Simulation summary

crystal, symmetry, system, theory, remark, result, observed
AlHI2 adsorbed on the Cu(111) surface, -, -, detailed balance with unit sticking on r2SCAN+rVV10//rev-vdW-DF2, the same calculation in rev-vdW-DF2 missed its lab check on binding energies, log10 of the desorption rate constant in s⁻¹ at 200 °C -11.8; log10 of the desorption rate constant in s⁻¹ at 300 °C -6.9; log10 of the desorption rate constant in s⁻¹ at 400 °C -3.5, -
Si-N bond breaking by H3PO4(aq) in SiBN modeled as a Si(NH2)3-NHBH2 cluster, -, "3 additional explicit water molecules, 1 M etchant, associative mechanism", ωB97M-V/C-PCM//B3LYP-D4, "this method missed its lab check; the change with temperature is unreliable; probably overstates the barrier, as another protonated group would leave first; ωB97M-V's Si-N barriers are far below those from measured etch rates", common logarithm of the transition-state theory (TST) rate per bond per second in 1 molar etchant at 80 °C -3.8; common logarithm of the transition-state theory (TST) rate per bond per second in 1 molar etchant at 160 °C -0.7, -
cubic In2O3, -, "molybdenum substituting for indium (MoIn), lowest-energy configuration for each charge state", DD-r2SCAN, the supercell may bias an open shell's anisotropy; not checked against measurements, "min eig(P_ij), elastic dipole tensor, q = +2, E_F − E_VBM = 0 (positive for expansion) -3.9 eV; intermediate principal component of the defect elastic dipole in charge state +2, Fermi energy at the valence-band maximum, positive for a defect that expands the host -3.2 eV; maximum eigenvalue of the elastic dipole tensor P_ij for q = +2 and E_F = E_VBM (positive = expansive) -0.8 eV", -
an interstitial H2 molecule in amorphous In-Ga-Zn oxide (In:Ga:Zn = 1:1:4), -, "mean over sites beside voids, Fermi level at the conduction band minimum, against H2 gas", HSE06 (relaxed in HSE06), a learned potential made the glass; not checked against measurements, "E_f(intact H2, q = 0) 0.23 eV", -
amorphous In-Ga-Zn oxide (In:Ga:Zn = 3:2:1), -, "Zn atom (bonded to 4 O and 1 H; to 4 O without the defect; 2.19 Å from the defect) at an O vacancy holding two H (charge +2; as one H on metal and a hydroxyl; the missing O was bonded to 2 In, 1 Ga and 1 Zn; nearest metals Ga at 1.9 Å, Zn at 2.4 Å, In at 2.7 Å, In at 3.0 Å and In at 3.7 Å)", LAK on r2SCAN geometries, such values missed their lab check; a learned potential made the glass, ⁶⁷Zn C_Q 32.8 MHz, -
cubic Pt(111) surface, No. 225, unreconstructed surface, DFT (PBEsol), not checked against measurements, E_surf 1.84 J/m^2, Pt (Fm-3m): mean surface energy 2.28 J/m² (at the melting point)
an adatom of H on free-standing monolayer GaTe, -, -, rev-vdW-DF2, -, stable charge state at midgap Fermi level 1 e, -
Al substituting for Ti at the coherent interface of C54 TiSi2(001) with O-terminated α-quartz SiO2(0001), -, "one solute atom per 0.59 nm², matched at 1:1 surface cells, rotated by 0.1°, SiO2 strained by -2.9% and -3.4%, with a the shortest axis and c the longest", r2SCAN meta-GGA, "this method missed its lab check; an idealized interface, with no sites tried inside the SiO2; the fracture surfaces are metastable; the host has moments that may be an artifact; the conductor would break within itself first; the bare oxygen-rich face may have a lower form", "solute-induced change in the work of separation per solute atom in the Rice-Wang model, solute on the TiSi2 side after fracture (negative = embrittling) -0.38 eV; change in work of separation per unit area, solute on the TiSi2 fracture surface -0.10 J/m^2", -
180° domain boundary on (10-10) in wurtzite Al0.667Yb0.333N, -, "zigzag inversion domain wall IDB*, one random distribution of the alloying elements, 216 sites in the model", LDA on r2SCAN+rVV10 geometries, not checked against measurements, "γ_DW 154 mJ/m²; mean E_b for domain wall motion by one step, wall kept flat 350 mJ/m²", -
the gas-phase dissociative ionization e⁻ + CH2tBu → tBu + CH2⁺ + 2 e⁻, -, parent molecule: neopentyl radical, CCSD(T)//ωB97X-D3(BJ), not checked against measurements, 0 K thermochemical limit for the reaction 14.40 eV, -
amorphous In-Ga-Zn-O (In:Ga:Zn = 5:1:6), -, "15 O atoms (those within 4 Å of the defect) at an O vacancy holding one H (charge -1; as H on metal; the missing O was bonded to 3 In; nearest metals In at 1.9 Å, In at 2.2 Å, In at 2.4 Å, In at 2.5 Å and Ga at 3.6 Å)", r2SCAN meta-GGA, "not checked against measurements; a learned potential made the glass; it may ionize in a larger cell; metals trap two of the electrons, and in HSE06 such forms are almost never as stable as charge +1; includes a lasting rearrangement of the glass; without the cell's charged background, about 0.2 eV higher per unit of positive charge", initial-state ⟨E_B(defect) − E_B(no defect)⟩ for the O 1s level of the same atoms 0.02 eV, -
hydrogen–niobium neutral-atom pair in isolation, -, "lowest potential curve found, separated-atom asymptote set to zero", scalar-relativistic ωB97M-V, not checked against measurements, interaction energy ΔE_int at 0.05 Å 7833.1 eV; interaction energy ΔE_int at 0.07 Å 4904.8 eV; interaction energy ΔE_int at 0.1 Å 2874.5 eV; interaction energy ΔE_int at 0.125 Å 1997.0 eV; interaction energy ΔE_int at 0.15 Å 1449.8 eV; interaction energy ΔE_int at 0.2 Å 842.2 eV, -
beta-Si3N4, -, "oxygen substituting for nitrogen complexed with carbon substituting for nitrogen (ON–CN), lowest-energy configuration for each charge state", HSE06 hybrid DFT, the pair may not be bound; its two charges lie on unlike sites or axes; not checked against measurements, "trap level E_t − E_v (2+/1+) 0.65 eV; pressure dependence of the (+2/+1) level above E_V, d(E_T − E_V)/dP 13 meV/GPa; ∂(E_CBM − ε(+2/+1))/∂P 1 meV/GPa", -
"hydroxylated α-cristobalite SiO2(101) (single silanols, 4.9 OH/nm²)", -, "band of the torsion of OH bonded to Hf (one mode per cell) at the reacting site after the step Hf-O-H* + HfCl4 → Hf-O-HfCl3* + HCl (earlier: HfCl4 binds at O-H and loses Cl as HCl, then H2O replaces the grafted group's Cl with OH, releasing HCl (three times)), in-plane cell area of 1.6 nm²", rev-vdW-DF2, "such values missed their lab check in r2SCAN+rVV10; the product may have lower forms; less sure, as it couples to atoms that were held", band position (harmonic approximation) 341 cm-1, -
conversion of adsorbed HCOOH and adsorbed chlorine into adsorbed HCOO and adsorbed HCl on Mo(110), -, -, rev-vdW-DF2, -, d(O–H) at the transition state for the bond being cleaved 1.63 Å; length of the forming H-Cl bond in the transition state 1.40 Å; modulus of the imaginary harmonic frequency of the transition structure on a rigid slab 153 cm-1; Bader charge on the adsorbate in the transition state (net) -1.39 e; zero-point energy correction to the forward activation energy -0.14 eV, -
rock-salt Al0.67Sc0.33N doped with 4.17 at.% B (cation basis), -, "zero stress, one Al30Sc16B2N48 special quasirandom structure (SQS)", DFT (PBEsol), not checked against measurements, cell length a 4.218 Å, -